CaScAu4, (110) slab, film thickness ~10 Å
functional: HSE06
density of states within about 0.2 eV of the Fermi level: 0.428 states/eV per atom

Mg2Pd3Sb [P-3m1], neutral Pd_Mg (site 1 of 3), 36-atom supercell, referenced to the pure elements
functional: MS-PBEl
remark: doubtful: it includes the strain energy of another functional's geometry
defect formation energy: 0.99 eV

YPd5Te [P4/mmm], Gd_Y, 1 out of 4
functional: PBEsol
lattice constant a: 4.124 Å
lattice constant c: 7.341 Å
mean distance from the doped site to its 12 nearest neighbours: 2.891 Å
change in volume per atom: 0.184 %

B2PAs [I-42d], S_As, 1 out of 10
functional: SCAN
computed widest gap near the Fermi level: 1.415 eV
computed gap between filled and empty levels: 0.000 eV

ordered AlTa0.5Nb0.5O4 [Cm], neutral V_O (site 6 of 8), 36-atom supercell, referenced to the pure elements
functional: HSE06
defect formation energy: 6.42 eV

ordered AgTe1.5S0.5 [Cc], (010)-oriented surface, thickness t = 18.1 Å
functional: PBEsol
surface energy: 0.36 J/m2

Rh4CoNi5 [C2/m]
functional: PBEsol
computed band gap: 0.00 eV

TiAl3-type Pd3In
functional: TM
density of states within about 0.4 eV of the Fermi level: 0.575 states/eV per atom